According to r2SCAN, K5Au4Se8Br [P4/m] has a formation energy of -0.81 eV per atom.
At the HSE06 level, NaLuW2O8 [I-4] shows a computed least direct gap of 5.26 eV.
At the r2SCAN+U level, Ac2FeLiO6 [Fm-3m] shows a largest atomic moment of 2.67 μB, a magnetisation of 0.00 T and a lead of parallel spins over the best other order of -12 meV per magnetic atom.
According to r2SCAN+U, RbFe2F7 [Pmc21] has a density of 3.78 g/cm³ and an energy above competing phases of 1 meV/atom.
According to HSE06, LiLu2NaO4 [P2/c] has a net magnetic moment of 0.00 μB per atom.
At the HSE06 level, Cu2S4TlV [P-42m] shows a computed band gap of 2.05 eV.
At the r2SCAN+rVV10 level, LiUI6 [C2] shows a computed band gap of 1.06 eV.
At the r2SCAN+U level, As2Mn2Na2O9 [Cm] shows a volume of 14.9 Å³ per atom.